Simulation summary

formula, case, method, remark, net number of Rh atoms deposited per unit area per cycle at 100 °C [atoms/nm²], net number of Rh atoms deposited per unit area per cycle at 200 °C [atoms/nm²]
Rh thermal ALD process [RhCl(CO)2]2/HI/H2 on Rh(111), "doses: 10 Pa for 2 s then 100 Pa for 10 s then 100 Pa for 10 s, with 5 s purges", a mean-field microkinetic model on rev-vdW-DF2 (worse than guessing on published processes), "this model missed its lab check; the model has no sink for the precursor's carbon, so any that stays limits growth; by-products leave only because the model's crowding weakens their binding; self-limited growth", 0.20, 4.6